{"formula": "Au", "sg": "Fm-3m", "case": "free-standing 1.19 nm thick (111) film, 5 atomic layers, with 6.8 F atoms/nm² adsorbed in an ordered layer on the top face, 300 K, current along [10-1]", "xc": "PBEsol + non-self-consistent spin-orbit coupling on rescaled r²SCAN geometries", "remark": "not checked against measurements", "Sharvin conductance per unit width [G₀/nm]": 9.52, "Sharvin conductance per unit area [×10¹⁵ S/m²]": 0.626, "ballistic conductance per area normalized to the bulk value": 0.683, "CRTA conductivity divided by the bulk value at identical τ": 0.522, "ballistic conductance normalized to the clean-film value in the same crystallographic direction": 0.664}
{"formula": "As1 Nb1", "sg": "I4₁md", "case": "freestanding 4.12-nm-thick (001)-oriented thin film, 28 atomic layers thick, inequivalent surfaces, Nb termination on top, in-plane current along the less conductive <100> direction at 300 K", "xc": "RPBE on rescaled r²SCAN geometries", "remark": "not checked against measurements", "Sharvin conductance per unit width [G₀/nm]": 8.24, "Sharvin conductance per unit area [×10¹⁵ S/m²]": 0.154, "ballistic conductance per area normalized to the bulk value": 2.87, "CRTA conductivity divided by the bulk value at identical τ": 2.20, "percentage of ballistic conductance carried by majority-spin electrons [%]": 50}
{"formula": "Al3 Zr1", "sg": "I4/mmm", "case": "freestanding 2-nm-thick (101)-oriented thin film, D0₂₃, 41 atomic layers, symmetric Al termination, cleaved 0.49 Å above the next Al plane, 300 K, transport along [11̄1̄]", "xc": "PBEsol on rescaled r²SCAN geometries", "remark": "not checked against measurements", "Sharvin conductance per unit width [G₀/nm]": 5.85, "Sharvin conductance per unit area [×10¹⁵ S/m²]": 0.228, "ballistic conductance per area normalized to the bulk value": 0.723, "CRTA conductivity divided by the bulk value at identical τ": 0.301}
{"formula": "Ni", "sg": "Fm3̄m", "case": "freestanding 1.21-nm-thick (100)-oriented thin film, at 300 K, for charge transport in the [011] direction in a slab of 7 atomic planes", "xc": "r²SCAN on rescaled PBEsol geometries", "remark": "not checked against measurements", "Sharvin conductance per width GSh/W at a Fermi-level offset of -0.2 eV [G₀/nm]": 22.2, "Sharvin conductance per width GSh/W at a Fermi-level offset of -0.1 eV [G₀/nm]": 23.4, "Sharvin conductance per width GSh/W at a Fermi-level offset of +0.1 eV [G₀/nm]": 25.8, "Sharvin conductance per width GSh/W at a Fermi-level offset of +0.2 eV [G₀/nm]": 23.9}
{"formula": "RhSi", "sg": "Pnma", "case": "free-standing 1.91 nm thick (001) film, 24 atomic layers, both faces Si-terminated and cut 0.93 Å above the next Rh layer, 300 K, current along [100]", "xc": "PBEsol + non-self-consistent spin-orbit coupling on rescaled r²SCAN geometries", "remark": "not checked against measurements", "Sharvin conductance per width GSh/W at a Fermi-level offset of -0.2 eV [G₀/nm]": 3.76, "Sharvin conductance per width GSh/W at a Fermi-level offset of -0.1 eV [G₀/nm]": 2.33, "Sharvin conductance per width GSh/W at a Fermi-level offset of +0.1 eV [G₀/nm]": 3.61, "Sharvin conductance per width GSh/W at a Fermi-level offset of +0.2 eV [G₀/nm]": 4.57}
{"formula": "Al1 Sc1", "sg": "Pm3̄m", "case": "freestanding 0.24-nm-thick (110)-oriented thin film, 1 atom thick, at 300 K, current in the [001] direction", "xc": "r²SCAN", "remark": "not checked against measurements; the relaxation wasn't fully converged; magnetic here, unlike the bulk, perhaps spuriously", "Sharvin conductance per unit width [G₀/nm]": 4.01, "Sharvin conductance per unit area [×10¹⁵ S/m²]": 1.30, "ballistic conductance per area normalized to the bulk value": 3.44, "CRTA conductivity divided by the bulk value at identical τ": 3.80, "percentage of ballistic conductance carried by majority-spin electrons [%]": 38}
{"formula": "Ru", "sg": "P6₃/mmc", "case": "freestanding 1.17-nm-thick (101̄0)-oriented thin film, 10 atomic layers thick, both surfaces Ru-terminated and cut 0.78 Å above the subsurface layer, ordered Cl overlayer of 8.7 atoms nm⁻² on top, T = 300 K, current in the [0001] direction", "xc": "r²SCAN", "remark": "not checked against measurements; magnetic here, unlike the bulk, perhaps spuriously; functionals differ widely on its moments; the adsorbed atoms are so close that they probably repel and overlap", "Sharvin conductance per unit width [G₀/nm]": 13.1, "Sharvin conductance per unit area [×10¹⁵ S/m²]": 0.868, "ballistic conductance per area normalized to the bulk value": 0.517, "CRTA conductivity divided by the bulk value at identical τ": 0.281, "percentage of ballistic conductance carried by majority-spin electrons [%]": 52, "ballistic conductance normalized to the clean-film value in the same crystallographic direction": 0.809}
{"formula": "Mo1 P1", "sg": "P6̄m2", "case": "freestanding 1.13-nm-thick (112̄0)-oriented thin film, 7-atomic-layer slab, ordered N adsorption on the top side at a coverage of 5.6 × 10¹⁴ atoms/cm², conduction along [0001] at 300 K", "xc": "PBEsol + non-self-consistent spin-orbit coupling on rescaled r²SCAN geometries", "remark": "not checked against measurements; functionals differ widely on its moments", "Sharvin conductance per unit width [G₀/nm]": 6.96, "Sharvin conductance per unit area [×10¹⁵ S/m²]": 0.480, "ballistic conductance per area normalized to the bulk value": 0.633, "CRTA conductivity divided by the bulk value at identical τ": 0.231, "ballistic conductance normalized to the clean-film value in the same crystallographic direction": 1.11}
{"formula": "Al2 Sc1", "sg": "Fd3̄m", "case": "freestanding 0.5-nm-thick (100)-oriented thin film, Al-terminated 5-layer film (both faces), at 300 K, current along the less conducting of the in-plane <110> axes", "xc": "r²SCAN", "remark": "not checked against measurements", "Sharvin conductance per width GSh/W at a Fermi-level offset of -0.2 eV [G₀/nm]": 3.92, "Sharvin conductance per width GSh/W at a Fermi-level offset of -0.1 eV [G₀/nm]": 3.44, "Sharvin conductance per width GSh/W at a Fermi-level offset of +0.1 eV [G₀/nm]": 1.99, "Sharvin conductance per width GSh/W at a Fermi-level offset of +0.2 eV [G₀/nm]": 2.04}
{"formula": "Mo3Si", "sg": "Pm-3n", "case": "free-standing 1.12 nm thick (110) film, 13 atomic layers, both faces Si-terminated, 300 K, current along [1-10]", "xc": "r²SCAN", "remark": "not checked against measurements", "Sharvin conductance per unit width [G₀/nm]": 6.24, "Sharvin conductance per unit area [×10¹⁵ S/m²]": 0.430, "ballistic conductance per area normalized to the bulk value": 0.551, "CRTA conductivity divided by the bulk value at identical τ": 0.301}
{"formula": "Os2Al3", "sg": "I4/mmm", "case": "free-standing 2.2 nm thick (110) film, 10 atomic layers, 300 K, current along [1-10]", "xc": "PBEsol + non-self-consistent spin-orbit coupling on rescaled r²SCAN geometries", "remark": "not checked against measurements", "Sharvin conductance per width GSh/W at a Fermi-level offset of -0.2 eV [G₀/nm]": 14.5, "Sharvin conductance per width GSh/W at a Fermi-level offset of -0.1 eV [G₀/nm]": 14.8, "Sharvin conductance per width GSh/W at a Fermi-level offset of +0.1 eV [G₀/nm]": 11.2, "Sharvin conductance per width GSh/W at a Fermi-level offset of +0.2 eV [G₀/nm]": 9.00}
{"formula": "Pd1 Si1", "sg": "Pnma", "case": "freestanding 0.86-nm-thick (010)-oriented thin film, at 300 K, for charge transport in the [001] direction in a slab of 5 atomic planes", "xc": "PBEsol on rescaled r²SCAN geometries", "remark": "not checked against measurements", "Sharvin conductance per width GSh/W at a Fermi-level offset of -0.2 eV [G₀/nm]": 3.93, "Sharvin conductance per width GSh/W at a Fermi-level offset of -0.1 eV [G₀/nm]": 3.93, "Sharvin conductance per width GSh/W at a Fermi-level offset of +0.1 eV [G₀/nm]": 4.12, "Sharvin conductance per width GSh/W at a Fermi-level offset of +0.2 eV [G₀/nm]": 3.76}
{"formula": "Nb1 P1", "sg": "I4₁md", "case": "freestanding 1.09-nm-thick (112)-oriented thin film, 10 atomic layers thick, different top and bottom surfaces, ordered adsorption of F (3.4 atoms/nm²) on the Nb-terminated top only, conduction along [111̄] at 300 K", "xc": "PBEsol on rescaled r²SCAN geometries", "remark": "not checked against measurements; functionals differ widely on its moments", "Sharvin conductance per width GSh/W at a Fermi-level offset of -0.2 eV [G₀/nm]": 1.84, "Sharvin conductance per width GSh/W at a Fermi-level offset of -0.1 eV [G₀/nm]": 2.14, "Sharvin conductance per width GSh/W at a Fermi-level offset of +0.1 eV [G₀/nm]": 2.52, "Sharvin conductance per width GSh/W at a Fermi-level offset of +0.2 eV [G₀/nm]": 2.66}
{"formula": "Pt", "sg": "Fm3̄m", "case": "freestanding 0.68-nm-thick (111)-oriented thin film, 3-atomic-layer slab, ordered F adsorption on the top side at a coverage of 7.5 × 10¹⁴ atoms/cm², conduction along [101̄] at 300 K", "xc": "GGA-PBEsol", "remark": "not checked against measurements", "Sharvin conductance per width GSh/W at a Fermi-level offset of -0.2 eV [G₀/nm]": 13.4, "Sharvin conductance per width GSh/W at a Fermi-level offset of -0.1 eV [G₀/nm]": 13.4, "Sharvin conductance per width GSh/W at a Fermi-level offset of +0.1 eV [G₀/nm]": 12.4, "Sharvin conductance per width GSh/W at a Fermi-level offset of +0.2 eV [G₀/nm]": 11.5}
{"formula": "Al3Ti", "sg": "I4/mmm", "case": "free-standing 0.91 nm thick (112) film, D022 structure, 4 atomic layers, 300 K, current along [11-1]", "xc": "r²SCAN", "remark": "not checked against measurements; magnetic here, unlike the bulk, perhaps spuriously; functionals differ widely on its moments", "Sharvin conductance per width GSh/W at a Fermi-level offset of -0.2 eV [G₀/nm]": 5.51, "Sharvin conductance per width GSh/W at a Fermi-level offset of -0.1 eV [G₀/nm]": 4.39, "Sharvin conductance per width GSh/W at a Fermi-level offset of +0.1 eV [G₀/nm]": 4.27, "Sharvin conductance per width GSh/W at a Fermi-level offset of +0.2 eV [G₀/nm]": 4.71}
{"formula": "Re", "sg": "P63/mmc", "case": "free-standing 1.9 nm thick (10-11) film, 18 atomic layers, both faces Re-terminated and cut 0.35 Å above the next layer, 300 K, current along [1-210]", "xc": "PBEsol on rescaled r²SCAN geometries", "remark": "not checked against measurements", "Sharvin conductance per width GSh/W at a Fermi-level offset of -0.2 eV [G₀/nm]": 24.7, "Sharvin conductance per width GSh/W at a Fermi-level offset of -0.1 eV [G₀/nm]": 24.9, "Sharvin conductance per width GSh/W at a Fermi-level offset of +0.1 eV [G₀/nm]": 24.3, "Sharvin conductance per width GSh/W at a Fermi-level offset of +0.2 eV [G₀/nm]": 25.4}
{"formula": "Ni2Al3", "sg": "P-3m1", "case": "free-standing 1.8 nm thick (10-10) film, 16 atomic layers, both faces Al-terminated, 300 K, current along [1-210]", "xc": "r²SCAN", "remark": "not checked against measurements", "Sharvin conductance per unit width [G₀/nm]": 11.6, "Sharvin conductance per unit area [×10¹⁵ S/m²]": 0.497, "ballistic conductance per area normalized to the bulk value": 0.875, "CRTA conductivity divided by the bulk value at identical τ": 0.727}
{"formula": "NbSi2", "sg": "P6222", "case": "free-standing 1.32 nm thick (0001) film, 6 atomic layers, 300 K, current along [10-10]", "xc": "RPBE on rescaled r²SCAN geometries", "remark": "not checked against measurements", "Sharvin conductance per unit width [G₀/nm]": 7.39, "Sharvin conductance per unit area [×10¹⁵ S/m²]": 0.431, "ballistic conductance per area normalized to the bulk value": 1.26, "CRTA conductivity divided by the bulk value at identical τ": 0.854}
{"formula": "Al1 Nb3", "sg": "Pm3̄n", "case": "freestanding 1.24-nm-thick (100)-oriented thin film, 9-layer slab, Al/Nb-terminated on both sides, transport along the lower-conductivity in-plane <100> direction at 300 K", "xc": "RPBE on rescaled r²SCAN geometries", "remark": "not checked against measurements; functionals differ widely on its moments", "Sharvin conductance per width GSh/W at a Fermi-level offset of -0.2 eV [G₀/nm]": 8.47, "Sharvin conductance per width GSh/W at a Fermi-level offset of -0.1 eV [G₀/nm]": 9.05, "Sharvin conductance per width GSh/W at a Fermi-level offset of +0.1 eV [G₀/nm]": 7.76, "Sharvin conductance per width GSh/W at a Fermi-level offset of +0.2 eV [G₀/nm]": 8.49}
{"formula": "Al1 Ti1", "sg": "P4/mmm", "case": "freestanding 2.31-nm-thick (111)-oriented thin film, 10 atomic monolayers, 300 K, J ∥ [11̄0], 4-atom cell indexing", "xc": "RPBE on rescaled r²SCAN geometries", "remark": "not checked against measurements; a lower magnetic state may have been missed; functionals differ widely on its moments", "Sharvin conductance per unit width [G₀/nm]": 15.9, "Sharvin conductance per unit area [×10¹⁵ S/m²]": 0.526, "ballistic conductance per area normalized to the bulk value": 0.625, "CRTA conductivity divided by the bulk value at identical τ": 0.455, "percentage of ballistic conductance carried by majority-spin electrons [%]": 51}
{"formula": "N1 Ta1", "sg": "Fm3̄m", "case": "freestanding 0.38-nm-thick (111)-oriented thin film, 3-atomic-layer slab, Ta termination on both surfaces, 300 K, current ∥ [101̄]", "xc": "r²SCAN", "remark": "not checked against measurements", "Sharvin conductance per unit width [G₀/nm]": 5.59, "Sharvin conductance per unit area [×10¹⁵ S/m²]": 1.14, "ballistic conductance per area normalized to the bulk value": 0.691, "CRTA conductivity divided by the bulk value at identical τ": 0.446}
{"formula": "HfSi2", "sg": "Cmcm", "case": "free-standing 0.83 nm thick (110) film, 14 atomic layers, both faces Si-terminated and cut 0.38 Å above the next Si layer, 300 K, current along [001]", "xc": "PBEsol on rescaled r²SCAN geometries", "remark": "not checked against measurements", "Sharvin conductance per unit width [G₀/nm]": 4.61, "Sharvin conductance per unit area [×10¹⁵ S/m²]": 0.434, "ballistic conductance per area normalized to the bulk value": 1.03, "CRTA conductivity divided by the bulk value at identical τ": 0.631}
{"formula": "Os", "sg": "P6₃/mmc", "case": "freestanding 1.08-nm-thick (0001)-oriented thin film, 5-atomic-layer slab, ordered H adsorption on the top side at a coverage of 7.7 × 10¹⁴ atoms/cm², conduction along [112̄0] at 300 K", "xc": "RPBE on rescaled r²SCAN geometries", "remark": "not checked against measurements", "Sharvin conductance per unit width [G₀/nm]": 19.3, "Sharvin conductance per unit area [×10¹⁵ S/m²]": 1.37, "ballistic conductance per area normalized to the bulk value": 1.18, "CRTA conductivity divided by the bulk value at identical τ": 0.836, "ballistic conductance normalized to the clean-film value in the same crystallographic direction": 0.882}
{"formula": "WC", "sg": "P-6m2", "case": "free-standing 0.71 nm thick (0001) film, 5 atomic layers, both faces W-terminated, with 6.8 O atoms/nm² adsorbed in an ordered layer on the top face, 300 K, current along [1-100]", "xc": "r²SCAN", "remark": "not checked against measurements", "Sharvin conductance per width GSh/W at a Fermi-level offset of -0.2 eV [G₀/nm]": 4.69, "Sharvin conductance per width GSh/W at a Fermi-level offset of -0.1 eV [G₀/nm]": 4.49, "Sharvin conductance per width GSh/W at a Fermi-level offset of +0.1 eV [G₀/nm]": 3.81, "Sharvin conductance per width GSh/W at a Fermi-level offset of +0.2 eV [G₀/nm]": 3.57}